{"compound": "zinc blende GaN with Zn on 8.33% of the cation sites and Zr on 8.33% of the cation sites", "system": "stress-free, one quasi-random Ga40Zn4Zr4N48 cell", "method": "DFT-r2SCAN", "remark": "the same calculation in HSE06 missed its lab check", "calculated band gap (counting any defect levels) [eV]": 1.73}
{"compound": "two-atom system of uncharged Zn and Ba in free space", "system": "lowest-lying state found, unrestricted orbitals", "method": "scalar-relativistic r2SCAN", "⟨S²⟩ value at R = 0.3 Å": 1.00, "⟨S²⟩ value at R = 0.35 Å": 1.00, "⟨S²⟩ value at R = 0.4 Å": 1.00, "⟨S²⟩ value at R = 0.45 Å": 6.00, "⟨S²⟩ value at R = 0.5 Å": 6.01, "⟨S²⟩ value at R = 0.6 Å": 6.00}